P substituting for one Al atom at a depth of 5.5 Å in Al-terminated γ-TiAl(110), indices given with respect to the four-atom unit cell; BEEF-vdW on rescaled rev-vdW-DF2 geometries (remark: the same calculation in rev-vdW-DF2 missed its lab check on pure metals); ΔE_sub (P from PH₃(g) − 3/2 H₂(g), Al to Al(s)): -0.52 eV
Ge substituting for one Si atom in the top layer of the Co/Si-terminated CoSi₂(110) surface; RPBE on rescaled rev-vdW-DF2 geometries (remark: the same calculation in rev-vdW-DF2 missed its lab check on pure metals); ΔE_sub (Ge from Ge(s), Si to Si(s)): 0.07 eV; ΔE_seg (this site minus the equivalent site at 3.8 Å depth): -0.65 eV
Zn substituting for one Rh atom 4.5 Å beneath the stepped Rh(211) surface; r2SCAN+rVV10 on rescaled rev-vdW-DF2 geometries (remark: the same calculation in rev-vdW-DF2 missed its lab check on pure metals; the slab may have a lower magnetic state); ΔE_sub (Zn from Zn(s), Rh to Rh(s)): -0.42 eV
Br in place of one Al atom 4.9 Å below the Al/Sc-terminated Al3Sc(111) surface; BEEF-vdW on rescaled rev-vdW-DF2 geometries (remark: the same calculation in rev-vdW-DF2 missed its lab check on pure metals); Br_Al defect formation energy with chemical potentials fixed by gas-phase HBr minus ½ H₂ for Br and the elemental solid for Al: 1.98 eV
Ag in place of one Si atom in the top plane of the Si-terminated NiSi2(111) surface; rev-vdW-DF2 (remark: this method missed its lab check on pure metals); ΔE_sub (Ag from Ag(s), Si to Si(s)): 0.66 eV; ΔE_seg (this site minus the equivalent site at 4.6 Å depth): 0.12 eV
F_Ti defect at a depth of 4.2 Å in Si-terminated C49-TiSi₂(021), axes a < c < b, F relaxes off the site; r2SCAN+rVV10 on rescaled rev-vdW-DF2 geometries (remark: the same calculation in rev-vdW-DF2 missed its lab check on pure metals; the real surface would probably be partly covered by its own adatoms); F_Ti defect formation energy with chemical potentials fixed by gas-phase HF minus ½ H₂ for F and the elemental solid for Ti: 4.86 eV; ΔE_seg (this site minus the equivalent site at 4.5 Å depth): 0.54 eV
one W-for-Si substitution 4.2 Å deep in TaSi₂(101̄2) with Si termination; BEEF-vdW on rescaled rev-vdW-DF2 geometries (remark: the same calculation in rev-vdW-DF2 missed its lab check on pure metals); ΔE_sub (W from W(s), Si to Si(s)): 2.35 eV
Ni(100) (FM state) with C on one Ni site 1.7 Å deep, off-site relaxation of C; r2SCAN+rVV10 on rescaled rev-vdW-DF2 geometries (remark: the same calculation in rev-vdW-DF2 missed its lab check on pure metals); energy of substituting carbon from gaseous CH₄ less 2 H₂ for nickel, with the removed atom going to ferromagnetic solid nickel: 2.11 eV; ΔE_seg (this site minus the equivalent site at 5.2 Å depth): -1.45 eV
Ge_Sc defect in the topmost plane of the Sc-terminated (010) surface of ScSi, axes c < a < b; BEEF-vdW on rescaled rev-vdW-DF2 geometries (remark: the same calculation in rev-vdW-DF2 missed its lab check on pure metals; run without spin, though it may be magnetic); ΔE_sub (Ge from Ge(s), Sc to Sc(s)): 1.95 eV
single carbon solute atom on a substitutional site 0.7 Å below the (101̄0) surface of ruthenium, off-site relaxation of C; rev-vdW-DF2 (remark: this method missed its lab check on pure metals); energy cost of replacing one ruthenium atom by carbon, relative to gaseous CH₄ less 2 H₂ and to solid ruthenium: 2.88 eV; ΔE_seg (this site minus the equivalent site at 4.6 Å depth): -1.68 eV
substitutional Al at the Si site 1.6 Å below the Ni/Si-terminated NiSi(010) surface, cell edges b₀ < a₀ < c₀; RPBE on rescaled rev-vdW-DF2 geometries (remark: the same calculation in rev-vdW-DF2 missed its lab check on pure metals); ΔE_sub (Al from Al(s), Si to Si(s)): 0.02 eV; ΔE_seg (this site minus the equivalent site at 5.0 Å depth): 0.05 eV
Hf in place of one Si atom 0.6 Å below the Ni-terminated δ-Ni2Si(100) surface, axes b < a < c; BEEF-vdW on rescaled rev-vdW-DF2 geometries (remark: the same calculation in rev-vdW-DF2 missed its lab check on pure metals; the clean slab may be magnetic); ΔE_sub (Hf from Hf(s), Si to Si(s)): 1.02 eV
B_Zr defect 1.1 Å beneath the Si-terminated (021) surface of ZrSi₂, axes c < a < b, B relaxes off the site; r2SCAN+rVV10 on rescaled rev-vdW-DF2 geometries (remark: the same calculation in rev-vdW-DF2 missed its lab check on pure metals; metastable, as a structure with a displaced host atom lies over 1 eV lower); ΔE_sub (B from BH₃(g) − 3/2 H₂(g), Zr to Zr(s)): 3.87 eV
N in place of one Nb atom 0.7 Å below the Si-terminated NbSi2(10-12) surface, N relaxes off the site; RPBE on rescaled rev-vdW-DF2 geometries (remark: the same calculation in rev-vdW-DF2 missed its lab check on pure metals; metastable, as a structure with a displaced host atom lies lower); ΔE_sub (N from NH₃(g) − 3/2 H₂(g), Nb to Nb(s)): 3.52 eV; ΔE_seg (this site minus the equivalent site at 4.1 Å depth): -1.90 eV
Zn in place of one Al atom 4.7 Å below the Al-terminated θ-CuAl2(001) surface; r2SCAN+rVV10 on rescaled rev-vdW-DF2 geometries (remark: the same calculation in rev-vdW-DF2 missed its lab check on pure metals); ΔE_sub (Zn from Zn(s), Al to Al(s)): 0.29 eV
single magnesium solute atom on a substitutional site 4.4 Å below the (110) surface of tungsten; r2SCAN+rVV10 on rescaled rev-vdW-DF2 geometries (remark: the same calculation in rev-vdW-DF2 missed its lab check on pure metals); ΔE_sub (Mg from Mg(s), W to W(s)): 1.34 eV
substitutional O at the Co site 4.1 Å below the Al/Co-terminated CoAl(110) surface, off-site relaxation of O; r2SCAN+rVV10 on rescaled rev-vdW-DF2 geometries (remark: the same calculation in rev-vdW-DF2 missed its lab check on pure metals; the slab may have a lower magnetic state); substitutional incorporation energy of O from H₂O gas, with H₂ released and the displaced Co placed in ferromagnetic solid Co: 1.81 eV
N_Al defect 4.3 Å beneath the Al/Rh-terminated (110) surface of RhAl, off-site relaxation of N; r2SCAN+rVV10 on rescaled rev-vdW-DF2 geometries (remark: the same calculation in rev-vdW-DF2 missed its lab check on pure metals); ΔE_sub (N from NH₃(g) − 3/2 H₂(g), Al to Al(s)): 6.17 eV
Al on Ta's site in amorphous TaN, mean over sites; RPBE on r2SCAN geometries (remark: not checked against measurements; a learned potential made the glass); substitutional formation energy referenced to bulk Al and bulk Ta: 0.55 eV
Zn substituting for one Mo atom 2.3 Å beneath the stepped Mo(321) surface; rev-vdW-DF2 (remark: this method missed its lab check on pure metals); ΔE_sub (Zn from Zn(s), Mo to Mo(s)): 0.67 eV; ΔE_seg (this site minus the equivalent site at 4.0 Å depth): 0.12 eV
Sb substituting for one Si atom in the top layer of the Co/Si-terminated CoSi(100) surface; rev-vdW-DF2 (remark: this method missed its lab check on pure metals; the clean slab may be magnetic); ΔE_sub (Sb from SbH₃(g) − 3/2 H₂(g), Si to Si(s)): -1.57 eV
one C-for-Al substitution 2.8 Å deep in RuAl(100) with Al termination, off-site relaxation of C; RPBE on rescaled rev-vdW-DF2 geometries (remark: the same calculation in rev-vdW-DF2 missed its lab check on pure metals); energy cost of replacing one aluminum atom by carbon, relative to gaseous CH₄ less 2 H₂ and to solid aluminum: 4.90 eV; ΔE_seg (this site minus the equivalent site at 5.8 Å depth): -0.21 eV
Co(0001) (FM state) with Pt on one Co site 4.0 Å deep; RPBE on rescaled rev-vdW-DF2 geometries (remark: the same calculation in rev-vdW-DF2 missed its lab check on pure metals); formation energy of substitutional Pt on the Co site, referenced to solid Pt and ferromagnetic solid Co: -0.19 eV
K-for-W substitution in amorphous WN, mean of the per-site values; PBEsol on r2SCAN geometries (remark: not checked against measurements; a learned potential made the glass); substitutional formation energy referenced to bulk K and bulk W: 2.58 eV